With DLPNO-CCSD(T)/CBS//B3LYP-D4 plus ωB97M-V/SMD solvation with no outer waters, we obtain for the reaction [Ti(OH)4(H2O)2] + C2H6O2 ⇌ [Ti(C2H5O2)(OH)3] + 3 H2O in aqueous solution (ligand, in any protonation state: ethylene glycol) (remark: not checked against measurements, and ωB97M-V/SMD's mean absolute error on binding constants is 8.1 log units) a base-10 logarithm of the equilibrium constant at 25 °C of 6.1. Calculations on an O atom (bonded to 2 In and 2 Ga; 3.05 Å from the defect) at an O vacancy holding two H (charge +2; as one H on metal and a hydroxyl; the missing O was bonded to 3 In and 1 Zn; nearest metals In at 2.0 Å, Zn at 2.1 Å, In at 2.3 Å, In at 2.7 Å and Ga at 3.1 Å) in amorphous In-Ga-Zn oxide (In:Ga:Zn = 4:2:3) with HSE06 on r²SCAN geometries (remark: such values missed their lab check; a learned potential made the glass) yield a C_Q(¹⁷O) of -2.12 MHz. Calculations on the intrinsic I_2 fault on the (0001) plane in Y (yttrium) [#194] with RPBE on r²SCAN geometries (remark: not checked against measurements) yield a planar fault energy of 103 mJ/m². With scalar-relativistic MP2, we obtain for the boron–molybdenum neutral-atom pair in isolation (zero of energy at infinitely separated atoms, lowest electronic state obtained) (remark: not checked against measurements) a pair potential V(r) at r = 0.125 Å of 9730.6 eV, a pair potential V(r) at r = 0.15 Å of 7028.6 eV, a pair potential V(r) at r = 0.2 Å of 4113.9 eV, a pair potential V(r) at r = 0.25 Å of 2670.7 eV, a pair potential V(r) at r = 0.3 Å of 1795.2 eV and a pair potential V(r) at r = 0.35 Å of 1229.9 eV.